Computed values

Q: What does r²SCAN give for LaRh2As2 in I4/mmm?
A: The formation energy is -0.99 eV per atom.

Task: estimate the r²SCAN result for Cu2(AsO4)Cl in P21/m.
Answer: elastic stiffness constant C46 13.1 GPa

Q: What does r2SCAN shifted to the HSE06 gap give for RhPTe in Pca2_1, #29?
A: The long-wavelength refractive index is 4.27, the high-frequency relative permittivity is 18.2, the real refractive index (589 nm) is 5.61, the optical anisotropy Δn in the long-wavelength limit is 0.182, the birefringence Δn at 589 nm is 0.232 and the photon energy hν at the 1 per micron onset of direct absorption is 1.69 eV.

Task: estimate the r²SCAN result for Tm2Co3Ga9 in Cmcm, #63 (remark: metallic, and in good metals electrons carry most of the heat).
Answer: Pugh ratio (K/G) 1.63, longitudinal wave speed cL 5.04 km/s, transverse wave speed cT 2.93 km/s, Debye sound velocity vD 3.25 km/s, Debye temperature 391 K and minimum lattice thermal conductivity 0.99 W/(m·K)

Q: What does r²SCAN give for YCoGe3 in Cmmm, #65?
A: The Co–Ge nearest-neighbor distance is 2.26 Å and the Y–Ge nearest-neighbor distance is 3.05 Å.

Task: estimate the r2SCAN+U result for Ba2Fe7O18 in P-1, #2.
Answer: Fe–O nearest-neighbor distance 1.71 Å and Ba–O nearest-neighbor distance 2.73 Å

Task: estimate the r²SCAN result for YGa2Al in Cmcm.
Answer: theoretical band-gap energy 0.00 eV

Task: estimate the r2SCAN+rVV10 result for RbAu3S2 in P-3m1, #164.
Answer: theoretical minimum vertical gap between the valence and conduction bands 2.20 eV and theoretical Eg^SOC 1.67 eV

Task: estimate the r2SCAN+U shifted to the HSE06 gap result for 8H-BaMnO3 in P6_3/mmc, #194.
Answer: photon energy hν at the 1 per micron onset of direct absorption 3.69 eV, theoretical blueshift of the absorption onset from the bandgap 0.21 eV, photon energy hν at the 10 per micron onset of direct absorption 3.77 eV, direct absorption coefficient at 589 nm 0.00 per μm and photovoltaic efficiency limit of a 0.5 μm film from direct optical transitions 0.6 %

Task: estimate the r²SCAN result for Ba4Bi3F17 in P1, #1.
Answer: Bader partial charge averaged over Ba sites 1.74 e, Bader partial charge averaged over Bi sites 2.28 e and Bader partial charge averaged over F sites -0.81 e

Task: estimate the r²SCAN result for BaSrAgZn in F-43m, #216.
Answer: CIELAB lightness L* 70, CIELAB a* 7, CIELAB yellow-blue coordinate b* -8 and C*ab 11

Q: What does r²SCAN give for La2Ir4InSb3 in P-4m2, #115?
A: The Fermi-level density of states is 0.60 per eV per atom.

Task: estimate the r2SCAN+U result for SrLaNiTaO6 in Cm, #8.
Answer: spontaneous magnetization 0.037 T

Task: estimate the r2SCAN+U+rVV10 result for RaFeCl4 in I4122.
Answer: hole eff. mass (c direction) 9.3 m₀

Task: estimate the r²SCAN result for LaMg2CuAu4 in R-3m, #166.
Answer: Vzz at the La nucleus -2.24 ×10²¹ V/m², La quadrupolar asymmetry parameter ηQ 0.00, absolute value of eQV_zz/h at the lanthanum nucleus 11.2 MHz, frequency of the uppermost La NQR line 2.39 MHz, Vzz at the Mg nucleus 1.33 ×10²¹ V/m² and Mg quadrupolar asymmetry parameter ηQ 0.00

Task: estimate the r²SCAN result for Mg2InAl in P4/mmm.
Answer: reflectance at a wavelength of 450 nm 86 %, reflectance at a wavelength of 550 nm 86 %, reflectance at a wavelength of 633 nm 83 % and reflectance at a wavelength of 650 nm 82 %

Task: estimate the r²SCAN result for YNiAuSi2 in I-4m2.
Answer: reflectance at a wavelength of 450 nm 45 %, reflectance at a wavelength of 550 nm 42 %, reflectance at a wavelength of 633 nm 43 % and reflectance at a wavelength of 650 nm 44 %

Task: estimate the r²SCAN result for BaZn2Ge2 in P4/nmm, #129.
Answer: 5d-projected local density of states at the Fermi level per eV per barium atom 0.22, 3d-projected local density of states at the Fermi level per eV per zinc atom 0.015, 4s-projected local density of states at the Fermi level per eV per germanium atom 0.035 and 4p-projected local density of states at the Fermi level per eV per germanium atom 0.47

Task: estimate the r2SCAN+U+rVV10 result for RbCrSnCl6 in P312, #149.
Answer: E_above_hull 72 meV atom⁻¹, mass density 2.82 g/cm3 and formation energy E_f calculated with spin–orbit coupling (SOC) -1.475 eV per atom

Task: estimate the r²SCAN result for Y3Co4Ge4 in Immm, #71.
Answer: nearest-neighbour spacing d(Co–Co) 2.38 Å, Co–Ge nearest-neighbor distance 2.48 Å and Y–Ge nearest-neighbor distance 2.92 Å

Task: estimate the r²SCAN result for Pt6ZnSn in P4/mmm, #123.
Answer: ε1 at 633 nm 3.6 and imaginary part of the dielectric constant at a wavelength of 633 nm 41

Task: estimate the r²SCAN result for InNbF6 in Fm-3m, #225.
Answer: Vzz at the In nucleus 0.00 ×10²¹ V/m², Vzz at the Nb nucleus 0.00 ×10²¹ V/m², Vzz at the F nucleus 4.39 ×10²¹ V/m² and F quadrupolar asymmetry parameter ηQ 0.00

Task: estimate the r²SCAN result for Rh2MnGe in P4/mmm, #123.
Answer: Rh–Ge nearest-neighbor distance 2.63 Å and Rh–Mn nearest-neighbor distance 2.63 Å

Task: estimate the r²SCAN result for YPtCrO6 in P-31c, #163.
Answer: theoretical Eg^SOC 0.00 eV